{"compound": "Mo((CH3)3CN)2(N(CH3)2)2 adsorbed on Mo(321) precovered with 1.8 (CH3)3CN per nm²", "system": "A = 1.67 nm²", "method": "rev-vdW-DF2", "remark": "it may split as it lands", "shortest adsorbate-surface Mo-Mo bond length [angstrom]": 2.74, "minimum adsorbate–surface N–Mo distance [angstrom]": 2.05, "max. C-C bond length (adsorbate) [angstrom]": 1.54, "d_max(Mo-N) within the adsorbate [angstrom]": 2.12, "d_max(C-N) within the adsorbate [angstrom]": 1.48}